Ru(tmm)(CO)3 adsorbed on Ru(0001) precovered with 10.1 O per nm², 1.59 nm² cell, tmm: trimethylenemethane | rev-vdW-DF2 (remark: this method missed its lab check on clean surfaces) | adsorption energy (negative if bound): -1.45 eV
amorphous In-Ga-Zn-O (In:Ga:Zn = 10:1:1), O atom (bonded to 4 In; 3.00 Å from the defect) at an O vacancy holding two H (charge 0; as two H on metals; the missing O was bonded to 3 In; nearest metals In at 1.7 Å, In at 2.3 Å, In at 2.3 Å, In at 3.1 Å and In at 3.6 Å) | r²SCAN (remark: not checked against measurements; a learned potential made the glass; with the core hole its sign may differ) | initial-state O 1s binding-energy shift (relative to its element's mean in the defect-free film): 0.14 eV | initial-state O 1s binding-energy shift (relative to the same atom without the defect): 0.09 eV